Calculated properties

Q: What does TASK give for Ca4SnTe5 in I4/mmm?
A: The calculated electronic band gap is 1.2 eV.

Task: estimate the r²SCAN result for the (100) surface of V5Cr4 in I4/mmm (8.7 Å film).
Answer: γ_surf 3.7 J/m2